Simulation summary

splitting of a free SiCl₃(NH₃) molecule into neutral SiCl₂(NH₃) and Cl fragments | r2SCAN-D4//ωB97X-D3(BJ) (remark: not checked against measurements) | bond dissociation energy at 0 K 2.58 eV
gas-phase dissociation Sn(CH2Ph)Cl3 → Sn(CH2Ph)Cl2 + Cl | PBE0-D3(BJ)//ωB97X-D3(BJ) (remark: not checked against measurements) | bond dissociation energy at 0 K 3.57 eV
the gas-phase dissociation SiMe(vinyl) → SiMe + C2H3 | PBE0-D3(BJ)//ωB97X-D3(BJ) (remark: not checked against measurements) | bond dissociation energy at 0 K 3.53 eV
gas-phase dedimerization of (LiCl)2 to 2 LiCl | CCSD(T)//ωB97X-D3(BJ) (remark: not checked against measurements) | bond dissociation energy at 0 K 2.17 eV
the gas-phase dissociation WCp(CO) → W(CO) + Cp | r2SCAN-D4//ωB97X-D3(BJ) (remark: not checked against measurements; a ground state's spin is unsure) | bond dissociation energy at 0 K 4.41 eV
the gas-phase dissociation BH3 → BH2 + H | CCSD(T)//ωB97X-D3(BJ) (remark: not checked against measurements) | bond dissociation energy at 0 K 4.48 eV
gas-phase Mn(CO)₂ fragmentation yielding Mn(CO) and CO | PBE0-D3(BJ)//ωB97X-D3(BJ) (remark: not checked against measurements; a ligand is only loosely held, with no true bond) | bond dissociation energy at 0 K 1.09 eV
splitting of a free MoO₂(OH) molecule into neutral MoO(OH) and O fragments | CCSD(T)//ωB97X-D3(BJ) (remark: not checked against measurements; some of this molecule's thresholds have a large triples correction) | bond dissociation energy at 0 K 6.38 eV
splitting of a free GeHFCl molecule into neutral GeHCl and F fragments | ωB97M-V//ωB97X-D3(BJ) (remark: not checked against measurements) | bond dissociation energy at 0 K 3.76 eV
gas-phase dissociation SiCpCl2 → SiCpCl + Cl | CCSD(T)//ωB97X-D3(BJ) (remark: not checked against measurements) | bond dissociation energy at 0 K 2.55 eV
gas-phase dissociation PhNHMe → C6H6N (SMILES [NH]c1ccccc1) + CH3, parent molecule: N-methylaniline | r2SCAN-D4//ωB97X-D3(BJ) (remark: not checked against measurements) | bond dissociation energy at 0 K 2.76 eV
gas-phase dissociation InCpMe2 → InMe2 + Cp | PBE0-D3(BJ)//ωB97X-D3(BJ) (remark: not checked against measurements) | bond dissociation energy at 0 K 2.52 eV
splitting of a free VO(OH) molecule into neutral V(OH) and O fragments | ωB97M-V//ωB97X-D3(BJ) (remark: not checked against measurements; unsure, as CCSD(T) disagrees) | bond dissociation energy at 0 K 6.32 eV
gas-phase AlF(OH) fragmentation yielding AlF and OH | ωB97M-V//ωB97X-D3(BJ) (remark: not checked against measurements) | bond dissociation energy at 0 K 3.08 eV
splitting of a free CFBrI molecule into neutral CFI and Br fragments | PBE0-D3(BJ)//ωB97X-D3(BJ) (remark: not checked against measurements) | bond dissociation energy at 0 K 2.30 eV
the gas-phase dissociation Si(SiH3)F3 → SiF3 + SiH3 | B2GP-PLYP-D3(BJ)//ωB97X-D3(BJ) (remark: not checked against measurements) | bond dissociation energy at 0 K 3.49 eV